Q: What does r2SCAN+rVV10 give for the Ca_Mo defect in hexagonal molybdenum ditelluride (remark: this charge state isn't settled)?
A: The Bader charge of the Ca atom in charge state 0 is 1.29 e and the Bader charge of the Ca atom in charge state -1 is 1.28 e.